Crystal  Space group  Functional  Result  measured
ThGeSe  I4/mmm  r2SCAN  shear modulus μ 56.4 GPa; E-modulus 141 GPa; negative ratio of transverse to axial strain 0.25; crystal density 8.76 g/cm³; bulk modulus (K) 94.4 GPa; universal anisotropy 0.06  ThGeSe (P4/nmm): density 8.91 g/cm³ (from X-ray cell)
xenon fluoride nitrate (XeNO₃F)  P2₁/c  r²SCAN+rVV10  m_e* (32° from [100]) 2.1 m_e; effective electron mass at 32° to the ab-plane normal 4.1 m_e; m_e* along b 5.9 m_e  -
FeScIrO₆  P3̄1c  r2SCAN  mean atomic spin moment of iron including its induced spin density 4.51 μ_B; mean atomic spin moment of iridium including its induced spin density 2.51 μ_B  -
CaMg₁₄ZnO₁₆  P4/mmm  r2SCAN  m_h (∥ ab) 14 m_e; m_h* along c 0.73 m_e  -
Sc₂ZrN  Immm  r2SCAN  intraband plasma frequency 3.34 eV; root mean square (RMS) electron velocity on the Fermi surface 3.27 ×10⁵ m/s; resistivity–mean free path product (ρλ) 15.0 ×10⁻¹⁶ Ω m²; ω_p,min 2.73 eV; largest intraband plasma frequency 3.84 eV; resistivity × MFP along the best axis 12.0 ×10⁻¹⁶ Ω m²  -
K₂HfTeO₆  Fm3̄m  r2SCAN  elastic constant C11 387 GPa; elastic constant C12 68.8 GPa; elastic constant C44 101 GPa  -
Pt5InSi  P4/mmm  r2SCAN  mean atomic volume 16 Å^3/atom  -
perovskite neodymium chromite  -  r²SCAN+U  elastic constant C11 268 GPa; elastic constant C12 108 GPa; elastic constant C13 161 GPa; elastic constant C22 357 GPa; elastic constant C23 131 GPa; elastic constant C33 327 GPa  -